Simulation summary

HS–Si–CH2–Si–NH2 dimers at −1% strain; Quantum ESPRESSO (PBE, equivalent core); left-atom Si 2p BE shift: 0.75 eV; right-atom Si 2p core level shift: 0.77 eV